Compound & Case & Theory & Remark & Standard Gibbs free energy change at 25 °C [kJ/mol] \\
\hline
aqueous conversion of [Co(NH3)3(OH)]⁺ (tetrahedral, quartet) to [Co(NH3)3(OH)(H2O)]⁺ (square pyramidal, doublet) & liquid water as the balancing species & ωB97M-V/SMD//B3LYP-D4 with no outer waters & not checked against measurements & 60.4 \\
aqueous conversion of [MnCl(OH)(H2O)4] (octahedral, sextet) to [MnCl(OH)(H2O)3] (trigonal bipyramidal, sextet) & liquid water as the balancing species & LC-ωPBE-D3(BJ)/SMD//B3LYP-D4 with no outer waters & not checked against measurements; a structure keeps a stray imaginary mode & -20.7 \\
aqueous conversion of [Cd(NO3)(OH)(H2O)4] (distorted octahedral, singlet, ligand bound by 1 O) to [Cd(NO3)(OH)(H2O)3] (octahedral, singlet, ligand bound by 2 O) & balanced by liquid water; ligand, in any protonation state: nitrate & r2SCAN-D4/SMD//B3LYP-D4 with no outer waters & not checked against measurements & -11.3 \\
the aqueous conversion of [Ti(HPO4)(OH)3(H2O)2]⁻ (distorted octahedral, singlet, ligand bound by 1 phosphoryl O, protonated at phosphoryl O) to [Ti(HPO4)(OH)3(H2O)]⁻ (octahedral, singlet, ligand bound by 2 phosphoryl O, protonated at phosphoryl O) & balanced by liquid water; ligand, in any protonation state: phosphate & r2SCAN-D4/SMD//B3LYP-D4 with no outer waters & not checked against measurements & -3.7 \\